Computed values

With DD-PBE0 on HSE06 geometries, we obtain for the Ge_In–Zn_In complex in bixbyite indium(III) oxide (space group Ia-3, No. 206) (charge +1, spin 1/2, on the In site with 6 O at a mean 2.18 Å and the In site with 6 O at a mean 2.19 Å, about C1 symmetry, nucleus: In with 6 O at 2.11 to 2.43 Å, 2.43 Å from the atom with the most spin) (remark: a lower, rearranged state exists; the isotropic part lacks core polarization) a ¹¹⁵In isotropic hyperfine constant of -206 MHz and a ¹¹⁵In dipolar hyperfine coupling T (A∥ = A_iso + 2T) of 2.42 MHz.